Ti4IrCo (space group P4/mmm) was studied in HSE06 hybrid DFT, where its density of states within about 0.2 eV of the Fermi level equals 0.460 states/eV per atom, its spin polarisation near the Fermi level equals 5.37 % and its largest spin moment on one atom equals 1.613 μB.
The (100) surface of Sn2HgBi2 (space group P-1) (8.8 Å film) was studied in optB86b-vdW (remark: doubtful), where its density of states within about 0.2 eV of the Fermi level equals 0.460 states/eV per atom.
Within DFT (PBEsol), a (100)-oriented TaSiP surface (space group P4/nmm, No. 129) (film 6.8 angstroms in thickness) is found to have a density of states within about 0.2 eV of the Fermi level of 0.481 states/eV per atom.
The (010) surface of SrCa2In2Ge (space group Cmcm) (5.8 Å film) was studied in rev-vdW-DF2, where its density of states within about 0.2 eV of the Fermi level equals 0.592 states/eV per atom.